N-decorated O vacancy near the interface of amorphous Al$_{2}$O$_{3}$ on amorphous InGa$_{3}$Zn$_{2}$O$_{8}$, a-Al$_{2}$O$_{3}$ side of interface 1, d = 0.7 Å / r2SCAN (remark: one site in one model; shallow levels aren't counted; includes a wider rearrangement of the stack; a charge that is stable in HSE06 wasn't tried in r2SCAN) / lowest-formation-energy charge state with the Fermi level at the valence band edge of amorphous InGa$_{3}$Zn$_{2}$O$_{8}$ 1 e / stable charge state at the CBM of amorphous InGa$_{3}$Zn$_{2}$O$_{8}$ -1 e
substitutional tungsten (W_Ga) with additional hydrogen near the a-HfO$_{2}$/a-InGa$_{3}$Zn$_{2}$O$_{8}$ heterointerface, a-InGa$_{3}$Zn$_{2}$O$_{8}$ side of interface 1, d = 5.8 Å / HSE06 (remark: one site in one model; shallow levels aren't counted; includes a wider rearrangement of the stack) / lowest-formation-energy charge state with the Fermi level at the valence band edge of amorphous InGa$_{3}$Zn$_{2}$O$_{8}$ 4 e / stable charge state at the CBM of amorphous InGa$_{3}$Zn$_{2}$O$_{8}$ 3 e